| compound | symmetry | system | functional | result |
|---|---|---|---|---|
| Cd₂Cs₂Br₃Cl₃ | R3̄m, #166 | superlattice, 2/2 stacking | DFT (PBEsol) | formation energy per atom -1.44 eV per atom |
| HfSSe | - | ultrathin sheet, parallel-stacked bilayer, S on top of S | PBE+D3(BJ) | E_vac − E_VBM 5.70 eV |
| VS₂ | - | ultrathin sheet | PBE+D3(BJ) | calculated band gap 0.00 eV |
| PdPtGe₂ | Pmc2₁, #26 | - | DFT-LDA | mean density of states in a window of roughly ±0.4 eV centred on EF 0.263 states/eV per atom |